DFT results

With r2SCAN, we obtain for tetragonal SnPt4Ba2Ge3 (P-4m2) an E_f of -0.80 eV per atom.
With r2SCAN, we obtain for monoclinic Al2Si2O7 (C2/m) a Si–O nearest-neighbor distance of 1.58 Å and an Al–O nearest-neighbor distance of 1.87 Å.
Calculations on C6H4CsNO3 (P21/c) with HSE06 yield a theoretical bandgap energy of 3.77 eV.
With r2SCAN, we obtain for hexagonal In2Zn4O7 (P6_3/mmc) an oxygen 2p occupation number per atom of 5.2 and a centre of gravity of the occupied O 2p states with respect to the top of the valence band of -2.62 eV.
Calculations on tetragonal Ti2Sc2Ge2C (I4/mmm) with r2SCAN yield a plasma energy of 2.34 eV, a root-mean-square Fermi velocity of 2.60 ×10⁵ m/s, a ρ_0λ product of 26.1 ×10⁻¹⁶ Ω m², a lowest plasma frequency ω_p of 2.28 eV, a ħω_p (max) of 2.37 eV and a best-axis ρλ of 23.9 ×10⁻¹⁶ Ω m².
With r2SCAN, we obtain for tetragonal AgLa8 (I4/mmm) an E_f of 0.02 eV per atom.
Calculations on orthorhombic Rb3AsSe4 (Pnma) with r2SCAN+rVV10 yield an energy above the hull (EAH) of 0.0 meV/atom, a cohesive energy (E_coh) of 3.03 eV per atom and a density of 3.97 g cm⁻³.
Calculations on monoclinic SrSn2Cl6·5H2O (C2/c) with r2SCAN+rVV10 yield an O–H nearest-neighbor distance of 0.97 Å, a H–Cl nearest-neighbor distance of 2.17 Å, a Sr–O nearest-neighbor distance of 2.50 Å and a Sn–Cl nearest-neighbor distance of 2.61 Å.